Calculated properties

Calculations on MgLaNi2Ga2 intermetallic in P-3m1 with DFT (LDA) yield a calculated VBM–CBM gap of 0.00 eV.
As measured, bulk Mo0.5Ru0.5 (alloy) has a band gap of 0 eV (a metal, no gap). With vdW-DF-cx, we obtain for the (100) surface plane of MoRu intermetallic in C2 (10.5 Å film) a calculated VBM–CBM gap of 0.00 eV.
With DD-PBE0, we obtain for the zinc vanadium oxide ZnVO3 in Cmcm a calculated VBM–CBM gap of 4.10 eV.
Calculations on Rb4Mg4BiAs3 in I4mm with CAM-B3LYP yield a calculated VBM–CBM gap of 3.84 eV.
With HISS, we obtain for the (001) surface plane of Co2PtNi8 intermetallic in C2/m (10.7 Å film) a calculated VBM–CBM gap of 0.00 eV.
With DFT (PBEsol), we obtain for the (11-20) surface plane of Ir2PdNi intermetallic in R-3m (8.1 Å film) a calculated VBM–CBM gap of 0.00 eV.
Calculations on the (10-10) surface plane of ZrCuAl intermetallic in P-62m (22.7 Å film) with r2SCAN+D3(BJ)-ATM yield a calculated VBM–CBM gap of 0.00 eV.
With r2SCAN+rVV10, we obtain for the (11-20) surface of BaNiSn2 in R-3m (8.7 Å film) a calculated VBM–CBM gap of 0.00 eV.
Calculations on the (10-10) surface plane of Mg4Pt2PdAu intermetallic in R-3m (5.2 Å film) with DFT (PBEsol) yield a calculated VBM–CBM gap of 0.00 eV.
With HSEsol, we obtain for the (100) surface of Ti2Al in Pnma (10.2 Å film) a calculated VBM–CBM gap of 0.00 eV.
Calculations on the (010) surface plane of Ca2AuGa intermetallic in Amm2 (8.2 Å film) with r2SCAN+D3(BJ)-ATM+SOC yield a calculated VBM–CBM gap of 0.00 eV.
Calculations on the (010) surface of WMoGeSi3 in Cmcm (4.0 Å film) with GAM yield a calculated VBM–CBM gap of 0.00 eV.
With hybrid DFT (HSE06), we obtain for Sr2Cu2O3 in C2/m a calculated VBM–CBM gap of 3.50 eV.
Calculations on AgAl intermetallic in P4/mmm with r2SCAN+SOC yield a calculated VBM–CBM gap of 0.00 eV.
Calculations on the (11-20) surface plane of magnesium platinum oxide MgPtO3 in R3c (10.3 Å film) with BEEF-vdW (remark: doubtful: the gap is so narrow that the bands may be crossed or inverted) yield a calculated VBM–CBM gap of 0.14 eV.
With N12-SX, we obtain for the sodium lithium tungsten oxide Na3LiWO5 in P-1 a calculated VBM–CBM gap of 5.32 eV.